Sc3HfSiO4(AsO4)3 in #115, neutral Va(O) defect / r2SCAN / total magnetic moment change ΔM upon vacancy formation 0.00 Bohr magnetons
Ba13Ta16O48 in #187, neutral Va(O) defect / r2SCAN / total magnetic moment change ΔM upon vacancy formation 0.49 Bohr magnetons
RuTa2O6 in P42/mnm, neutral O vacancy / r2SCAN / total magnetic moment change ΔM upon vacancy formation 0.00 Bohr magnetons
TaPt5Al in P4/mmm, neutral Pt vacancy / r2SCAN / total magnetic moment change ΔM upon vacancy formation 0.00 Bohr magnetons
SnAs2O7 in P21/c, neutral O vacancy / r2SCAN / total magnetic moment change ΔM upon vacancy formation 0.00 Bohr magnetons
BaSc2ZrS6 in C2/m, neutral S vacancy / r²SCAN+rVV10 / total magnetic moment change ΔM upon vacancy formation 1.2 Bohr magnetons
Th2MgZnAs2N2 in #115, neutral Va(N) defect / r2SCAN / total magnetic moment change ΔM upon vacancy formation 0.00 Bohr magnetons
gamma-Mg2GeO4, neutral Va(O) defect / r2SCAN / total magnetic moment change ΔM upon vacancy formation 0.00 Bohr magnetons
Li4ScHf2N5 in P21/m, neutral N vacancy / r2SCAN / total magnetic moment change ΔM upon vacancy formation 0.00 Bohr magnetons
AlBN2 in Pna21, neutral N vacancy / r2SCAN / total magnetic moment change ΔM upon vacancy formation 1 Bohr magnetons
HfPtSi in Pnma, neutral Hf vacancy / r2SCAN / total magnetic moment change ΔM upon vacancy formation 0.00 Bohr magnetons
ZnIn2Ga4SnN8 in #81, neutral Va(Ga) defect / r2SCAN (remark: unsure) / total magnetic moment change ΔM upon vacancy formation 0.00 Bohr magnetons
IrAsSe in #4, neutral Va(As) defect / r²SCAN+rVV10 / total magnetic moment change ΔM upon vacancy formation 1 Bohr magnetons
Pt3Sb2 in #72, neutral Va(Pt) defect / r2SCAN / total magnetic moment change ΔM upon vacancy formation 0.00 Bohr magnetons
Pr4YAu2Bi in #140, neutral Va(Bi) defect / r²SCAN+rVV10 (remark: 4f moments left out) / total magnetic moment change ΔM upon vacancy formation 0.00 Bohr magnetons
Ba2MoO5 in Pna21, neutral O vacancy / r2SCAN / total magnetic moment change ΔM upon vacancy formation 0.00 Bohr magnetons
Pt5Ga3 in Pmma, neutral Pt vacancy / r2SCAN / total magnetic moment change ΔM upon vacancy formation 0.00 Bohr magnetons
Ba8Nb7O24 in #156, neutral Va(O) defect / r2SCAN / total magnetic moment change ΔM upon vacancy formation 0.94 Bohr magnetons
Mn3Nb8O16 in Cm, neutral O vacancy / r2SCAN / total magnetic moment change ΔM upon vacancy formation 0.75 Bohr magnetons
Ni2Th7O12 in #164, neutral Va(O) defect / r2SCAN / total magnetic moment change ΔM upon vacancy formation 0.00 Bohr magnetons
Mg2VS3 in P-3m1, neutral V vacancy / r²SCAN+rVV10 / total magnetic moment change ΔM upon vacancy formation -4.44 Bohr magnetons
Pb3CuRu4O14 in #166, neutral Va(O) defect / r2SCAN / total magnetic moment change ΔM upon vacancy formation 0.31 Bohr magnetons
CrAlB4 in #191, neutral Va(Al) defect / r2SCAN / total magnetic moment change ΔM upon vacancy formation 0.00 Bohr magnetons
Mn2MoN3 in #194, neutral Va(N) defect / r2SCAN / total magnetic moment change ΔM upon vacancy formation 0.37 Bohr magnetons